Simulation summary

Crystal, Case, Theory, Magnetic moment within the MoCl's atomic spheres (at 15.98 fs) [μB], Magnetic moment within the MoCl's atomic spheres (at 33.83 fs) [μB], Magnetic moment within the MoCl's atomic spheres (at 54.13 fs) [μB], Magnetic moment within the MoCl's atomic spheres (at 77.26 fs) [μB], Magnetic moment within the MoCl's atomic spheres (at 102.59 fs) [μB], Magnetic moment within the MoCl's atomic spheres (at 137.41 fs) [μB]
Cl-modified Mo(100) (2.5 Cl nm⁻² added to the bare surface), "recoil ejection of MoCl from the surface, 8.093 eV outward recoil normal to the surface applied to all of MoCl including shared ligands, one trajectory, 9 Mo-Mo and 1 Cl-Mo bonds to the surface, Mo 2.12 Å below the highest atom, A = 0.79 nm², T = 0 K", r2SCAN molecular dynamics, 0.00, 2.59, 3.20, 3.55, 3.81, 3.92